Task: estimate the r2SCAN+rVV10//rev-vdW-DF2 result for Ru(C6H6)(chd) adsorbed on Ru(10-15) precovered with 5.9 CO per nm² (1.69 nm² cell, chd: 1,3-cyclohexadiene) (remark: the same calculation in rev-vdW-DF2 missed its lab check on clean surfaces; an adsorbate's ring lies on the surface, and has nearly left its metal; an adsorbed state may be short-lived).
Answer: change in adsorption energy from the clean surface (positive if weaker) 0.08 eV